[r2SCAN+rVV10] otherwise clean Ge(001)-2×1, reaction SiCl3* → SiCl2* + Cl* (decomposition of an adsorbed fragment; the group's Cl moves to a surface Ge atom that is bonded to its site, and its Si atom bonds to a surface Ge atom that is bonded to its site) at neighbouring atoms of two dimers in one row (Ge-SiCl3 and Ge-Cl), 2.56 nm² cell: TS distance between the Cl and Ge atoms that become bonded = 2.36 Å, TS distance between the Si and Ge atoms that become bonded = 2.59 Å, transition-state interatomic distance of the Si–Cl bond broken in the reaction = 2.51 Å, lower bound on the imaginary frequency of the transition state = 101 cm-1